Computed values

compound	symmetry	system	functional	result
Te2SeO7	Pmn2_1	-	r²SCAN+rVV10	K0 35 GPa
ordered CdSe0.25S0.75	P-43m	-	r²SCAN+rVV10	atomic volume 25.8 Å³/atom
Ga7AgCa2	P-4m2	(112) surface	DFT-r2SCAN	work function φ 4.00 eV
Au3Pd8	C2/m	-	DFT-r2SCAN	theoretical density 13.93 g/cc; decomposition energy ΔEd (compound minus competing phases) 6 meV atom⁻¹; cohesive energy Ec 3.97 eV/atom; total density of states (TDOS) at EF 1.14 per eV per atom